Computed values

r²SCAN predicts that Zr6C3N (space group C2) has an electronic DOS in a window of about ±0.2 eV centered on the Fermi energy of 0.438 states/eV per atom.

LDA predicts that SnGa3Zn4Sr2 (space group P-4m2) (external pressure of 4 GPa) has an electronic DOS in a window of about ±0.2 eV centered on the Fermi energy of 0.330 states/eV per atom.

rVV10 gives Pt2VSSe5 (space group P3m1) (in the TaPt2SSe5 lattice) an electronic DOS in a window of about ±0.2 eV centered on the Fermi energy of 0.380 states/eV per atom, a spin polarization near the Fermi level of 65.31 %, a G_H of 17.49 GPa, a VRH-averaged elastic modulus E of 45.03 GPa, a c11 of 113.4 GPa and a c12 of 49.72 GPa.

HSE predicts that Zn2CdSTe2 (space group C222) (-2% (001) biaxial strain) has a calculated direct band gap of 0.770 eV, a strain energy per atom of 5.496 meV atom⁻¹ and an average in-plane normal stress (+ tensile, − compressive) of -1.817 GPa.